Simulation summary

amorphous InGaZnO4 of low density (5.24 g/cm³), Zn atom (neighbours O at 1.95, 1.96 and 1.97 Å; nearest metal Zn at 2.79 Å; 2.14 Å from the defect) at an O vacancy with one H 3.8 Å away (charge 0; as H on metal; the missing O was bonded to 1 In and 2 Zn; the metals nearest to the vacant site are Zn at 1.8 Å, In at 1.9 Å, Zn at 2.1 Å, Zn at 2.5 Å and Zn at 3.2 Å)
functional: HSE06 on r²SCAN geometries
remark: not checked against measurements; a learned potential made the glass; the isotropic part lacks core polarization; this form is never the stable one in HSE06
⁶⁷Zn Fermi contact coupling constant: 34.8 MHz
principal ⁶⁷Zn HFCC (smallest in magnitude): 29.2 MHz
⁶⁷Zn hyperfine coupling Ayy (intermediate-magnitude principal value): 31.6 MHz
principal ⁶⁷Zn hyperfine coupling constant of largest magnitude: 43.5 MHz